| crystal | space group | method | result |
|---|---|---|---|
| LaOs2B2 | Fddd | r2SCAN | La 5d projected DOS at the Fermi level (states/eV per La atom) 0.19; La 4f projected DOS at the Fermi level (states/eV per La atom) 0.056; Os 5d projected DOS at the Fermi level (states/eV per Os atom) 0.47; B 2p projected DOS at the Fermi level (states/eV per B atom) 0.11 |
| Ba3Sr7Ca2 | P2/m | r2SCAN | Ba 5d projected DOS at the Fermi level (states/eV per Ba atom) 0.91; Sr 4d projected DOS at the Fermi level (states/eV per Sr atom) 0.63; Ca 3d projected DOS at the Fermi level (states/eV per Ca atom) 0.48 |
| BaAlBi2 | P4/nmm | r2SCAN+rVV10 | Ba 5d projected DOS at the Fermi level (states/eV per Ba atom) 0.16; Al 3p projected DOS at the Fermi level (states/eV per Al atom) 0.15; Bi 6s projected DOS at the Fermi level (states/eV per Bi atom) 0.014; Bi 6p projected DOS at the Fermi level (states/eV per Bi atom) 0.60 |
| Ni12Al3As | P4/mmm | r2SCAN | Ni 3d projected DOS at the Fermi level (states/eV per Ni atom) 0.59; Al 3p projected DOS at the Fermi level (states/eV per Al atom) 0.097; As 4s projected DOS at the Fermi level (states/eV per As atom) 0.008; As 4p projected DOS at the Fermi level (states/eV per As atom) 0.13 |
| RbCoCrTe3 | P21/m | r2SCAN+rVV10 | Co 3d projected DOS at the Fermi level (states/eV per Co atom) 0.78; Cr 3d projected DOS at the Fermi level (states/eV per Cr atom) 0.074; Te 5s projected DOS at the Fermi level (states/eV per Te atom) 0.003; Te 5p projected DOS at the Fermi level (states/eV per Te atom) 0.24 |
| CuZn7 | P-6m2 | r2SCAN | Cu 3d projected DOS at the Fermi level (states/eV per Cu atom) 0.040; Zn 3d projected DOS at the Fermi level (states/eV per Zn atom) 0.003 |
| ScFeRh2 | P4/mmm | r2SCAN | Sc 3d projected DOS at the Fermi level (states/eV per Sc atom) 0.16; Fe 3d projected DOS at the Fermi level (states/eV per Fe atom) 0.46; Rh 4d projected DOS at the Fermi level (states/eV per Rh atom) 0.35 |
| V2Cr3 | I4/mmm | r2SCAN | V 3d projected DOS at the Fermi level (states/eV per V atom) 0.90; Cr 3d projected DOS at the Fermi level (states/eV per Cr atom) 0.46 |
| YPt2In5 | Immm | r2SCAN | Y 4d projected DOS at the Fermi level (states/eV per Y atom) 0.50; Pt 5d projected DOS at the Fermi level (states/eV per Pt atom) 0.18; In 5s projected DOS at the Fermi level (states/eV per In atom) 0.072; In 5p projected DOS at the Fermi level (states/eV per In atom) 0.26 |
| V6Si5 | Ibam | r2SCAN | V 3d projected DOS at the Fermi level (states/eV per V atom) 1.00; Si 3p projected DOS at the Fermi level (states/eV per Si atom) 0.063 |
| NiRu4Ir | Amm2 | r2SCAN | Ni 3d projected DOS at the Fermi level (states/eV per Ni atom) 0.77; Ru 4d projected DOS at the Fermi level (states/eV per Ru atom) 0.81; Ir 5d projected DOS at the Fermi level (states/eV per Ir atom) 0.61 |
| LaCoNiAs2 | P4/nmm | r2SCAN | La 5d projected DOS at the Fermi level (states/eV per La atom) 0.50; La 4f projected DOS at the Fermi level (states/eV per La atom) 0.096; Co 3d projected DOS at the Fermi level (states/eV per Co atom) 0.96; Ni 3d projected DOS at the Fermi level (states/eV per Ni atom) 0.51; As 4s projected DOS at the Fermi level (states/eV per As atom) 0.035; As 4p projected DOS at the Fermi level (states/eV per As atom) 0.28 |
| Mg2Au9Zn | P4/mmm | r2SCAN | Au 5d projected DOS at the Fermi level (states/eV per Au atom) 0.095; Zn 3d projected DOS at the Fermi level (states/eV per Zn atom) 0.003 |
| Ba3CuZn3 | C2/m | r2SCAN | Ba 5d projected DOS at the Fermi level (states/eV per Ba atom) 0.96; Cu 3d projected DOS at the Fermi level (states/eV per Cu atom) 0.066; Zn 3d projected DOS at the Fermi level (states/eV per Zn atom) 0.005 |
| Sc6ZrIn | P4/mmm | r2SCAN | Sc 3d projected DOS at the Fermi level (states/eV per Sc atom) 0.82; Zr 4d projected DOS at the Fermi level (states/eV per Zr atom) 1.04; In 5s projected DOS at the Fermi level (states/eV per In atom) 0.008; In 5p projected DOS at the Fermi level (states/eV per In atom) 0.14 |
| La2AuGa3Al4 | P-4m2 | r2SCAN | La 5d projected DOS at the Fermi level (states/eV per La atom) 0.36; La 4f projected DOS at the Fermi level (states/eV per La atom) 0.082; Au 5d projected DOS at the Fermi level (states/eV per Au atom) 0.040; Ga 4s projected DOS at the Fermi level (states/eV per Ga atom) 0.030; Ga 4p projected DOS at the Fermi level (states/eV per Ga atom) 0.17; Al 3p projected DOS at the Fermi level (states/eV per Al atom) 0.12 |